{"compound": "Ge3O3(BO3)2", "space_group": "P-6m2, no. 187", "method": "PBE", "theoretical minimum direct band gap [eV]": 3.38}
{"compound": "RbKAu2Te2", "space_group": "Pmma", "method": "r2SCAN", "theoretical energy band gap [eV]": 1.17}
{"compound": "Tm2BeSiO6", "space_group": "P21/c, no. 14", "method": "PBE", "rigidity modulus [GPa]": 91, "elastic modulus [GPa]": 235}
{"compound": "Ba5Mn2O7", "space_group": "P-1", "method": "r2SCAN+U", "maximum local moment m_max [μB]": 3.82, "magnetisation μ0M [T]": 0.00, "energy of the lowest non-ferromagnetic order relative to the ferromagnetic state [meV per magnetic atom]": -115.2}